unsupported 3-cation-layer (010) slab cleaved from ferroelectric o-ZrO₂ (Pca21), polar axis: c, adsorbates: none; r2SCAN+rVV10 (remark: not checked against measurements; it may have no barrier to the lower form; only metastable); surface stress along the cell's 5.08 Å edge (positive if tensile): -1.05 N/m; surface stress perpendicular to the cell's 5.08 Å edge (positive if tensile): -0.50 N/m; magnitude of the shear surface stress along the cell's 5.08 Å edge: 0.45 N/m